Calculated properties

[DD-RSH-CAM] zinc indium gallium oxide ZnInGaO4 (R3m), N replacing O, lattice site of multiplicity 3 and Wyckoff letter a, bonded to 3 Ga, bond lengths averaging 1.91 Å: shortest N–Ga bond length, q = +1 = 2.01 Å, N displacement from the ideal lattice site, charge state +1 = 0.02 Å, shortest N–Ga bond length, q = 0 = 1.94 Å, N displacement from the ideal lattice site, charge state 0 = 0.02 Å, shortest N–Ga bond length, q = -1 = 1.88 Å, N displacement from the ideal lattice site, charge state -1 = 0.09 Å